Computed values

orthorhombic Pd2Co [Immm] by BEEF-vdW -> bulk modulus 157 GPa
monoclinic ZrMgNa2Se4 [P2/m], Na_Zr[0], 32-atom supercell, elemental reference states by r²SCAN -> defect formation energy 5.24 eV
Bi3SbGa2Te9 [Cm], sheet, 2 layers by HSE03 -> computed band gap 0.54 eV
Pt5Cu3 [P1], Pd substituting for Pt (site 4 of 5), 1 in 15 by r²SCAN -> substitution energy 0.04 eV
orthorhombic Hg3CdS4 [Amm2] by r²SCAN -> density 6.409 g/cm³, mean distance to the nearest neighbour 2.518 Å, lattice constant a 4.227 Å, lattice constant b 10.21 Å, lattice constant c 10.12 Å, mean distance from Hg to its 4 nearest neighbours 2.577 Å
AgYS2, (001)-oriented film, approximately 12 Å thick, indexed in the ordered unit cell, with Te on the outermost S sites by OFR2 -> computed smallest direct gap 1.778 eV
rhombohedral BiCaBaBr [R-3m], (10-11) surface plane, t_film = 13.5 Å by HISS -> computed smallest direct gap 2.337 eV
orthorhombic P [Amm2], V_P[0] (site 3 of 4), 24-atom supercell, elemental reference states by r2SCAN+D3(BJ) -> defect formation energy 1.92 eV
trigonal SnHfS2Se2 [P-3m1], Bi_Sn, site fraction 1/4 by r2SCAN+D3(BJ) -> substitution energy 1.34 eV
tetragonal Pt4BaSi4 [I4/m] by r²SCAN -> lattice constant a 8.506 Å, lattice constant c 4.603 Å
Mo5Ag [C2/m], (110) surface, 7.7 Å film by HSE06 -> work function 3.90 eV
trigonal Cd2NaCsSb2 [P-3m1], As_Sb, site fraction 1/8 by LDA -> density of states within about 0.4 eV of the Fermi level 0.159 states/eV per atom
monoclinic Ag2Ba4O [P21/m], (010) surface plane, t_film = 11.7 Å by r2SCAN+rVV10 -> work function 2.35 eV
Nb5Mo4Al [P4/mmm], (101) surface, 9.5 Å film by HSE06 -> computed band gap 0.00 eV
tetragonal GaPdY2 [P4/mmm], Al_Ga, site fraction 1/8 by HSE06 -> density of states within about 0.4 eV of the Fermi level 0.458 states/eV per atom
tetragonal NbRuO4 [I41md], (110) surface plane, t_film = 7.2 Å by PBEsol -> density of states within about 0.2 eV of the Fermi level 0.456 states/eV per atom, spin polarisation near the Fermi level -0.62 %, largest spin moment on one atom 0.458 μB
tetragonal InAs [P42/mnm], V_In[0], In-rich case, periodic cell with 32 atoms by r2SCAN+D3(BJ) (remark: doubtful) -> defect formation energy 3.86 eV
tetragonal PtHfSr [P4/nmm], Zr_Hf, site fraction 1/8 by r2SCAN-L -> density of states within about 0.4 eV of the Fermi level 0.904 states/eV per atom
trigonal CdCa2O3 [P-3m1], (10-10) surface plane, t_film = 11.7 Å by r²SCAN -> ionization energy 3.47 eV
CaAu2AgAl2 [P-3m1], (11-20) surface, 4.4 Å film by HSE06 (remark: doubtful) -> density of states within about 0.2 eV of the Fermi level 0.521 states/eV per atom
hexagonal CoIr3 [P-6m2], (11-20) surface plane, t_film = 6.7 Å by PBEsol -> mean distance to the nearest neighbour 2.505 Å, distance between the film's outermost nuclei 5.173 Å, shortest distance between two atoms 2.422 Å
Heusler Ni2LiGe by BLYP -> density of states within about 0.4 eV of the Fermi level 0.575 states/eV per atom
orthorhombic AuLaS2 [Pmma], (001) surface plane, t_film = 11.5 Å by r²SCAN -> surface energy 0.32 J/m2
Ta4CoSi [P4/mcc] by SevenNet-l3i5 (machine-learned potential) -> lowest optical phonon at the zone centre (negative if imaginary) 63.01 cm⁻¹
trigonal Zr2O [P-3m1] by HSE12 -> computed band gap 0.00 eV
NiTe [R3m], sheet, 3 layers by r2SCAN+D3(BJ) -> density of states within about 0.2 eV of the Fermi level 0.699 states/eV per atom
Sr2Pt4Si3 [C2], neutral Pt-on-Si antisite (4-fold site), 36-atom cell by r²SCAN -> mean outward shift of the defect site's first shell of neighbours 0.175 Å
trigonal Cu2LaSrAs2 [P-3m1], (11-20) surface plane, t_film = 4.2 Å by HSE06 -> work function 2.85 eV
Zr3Si3N8 [R3], C substituting for N (next to 3 Zr), 1 in 16 by B3LYP (remark: doubtful) -> computed widest gap near the Fermi level 1.798 eV
Ti3IrO [I4/mcm], neutral H interstitial, 30-atom cell, from the pure elements by HSE06 (remark: doubtful: it includes the strain energy of another functional's geometry) -> defect formation energy 0.09 eV
Li2TlCl3 [P-4m2] by HSE06 -> elastic constant C33 35.99 GPa, elastic constant C44 10.36 GPa, Poisson's ratio (Hill average) 0.331, longitudinal speed of sound in a polycrystal 3.109 km/s, transverse speed of sound in a polycrystal 1.562 km/s, elastic Debye temperature 181.9 K
rhombohedral PtKF6 [R-3m] by SevenNet-l3i5 (machine-learned potential) -> volume 15.7 Å³/atom